Simulation summary

compound, symmetry, system, theory, remark, ΔE_sub [eV]
Pd-Zn compound Pd₂Zn₃, "R3̄m, #166", "Hg(Zn) center (next to 6 Pd and 8 Zn), substituted fraction x = 1/21", AM05, doubtful: it includes the strain energy of another functional's geometry, 0.92
Ir-Co-Cu-Al compound IrCoCu₂Al₆, "P3m1, #156", "Mn(Ir) center, substituted fraction x = 1/4", vdW-DF, doubtful: it includes the strain energy of another functional's geometry, 2.47
Ca-Co compound CaCo₅, "P6/mmm, #191", "Ta(Ca) center, substituted fraction x = 1/6", r²SCAN, -, 0.45
cubic BaNbO₃, -, "Ge(Nb) center, substituted fraction x = 1/8", MS-PBEl, doubtful: it includes the strain energy of another functional's geometry, 4.15